Calculated properties

| Compound | Symmetry | Theory | Volume [Å³/atom] |
|---|---|---|---|
| NdMo6Te8 | R-3 | PET-OMat-S (machine-learned potential) | 25.4 |